{"formula": "Sc3Pd2Cu", "sg": "P4/mmm", "case": "(110) surface, 4.6 Å film", "xc": "DFT (PBEsol)", "E_surf [J/m²]": 1.3}
{"formula": "ZnB2C8N8", "case": "sheet", "xc": "HSEsol", "conduction band minimum below the vacuum level [eV]": 4.0}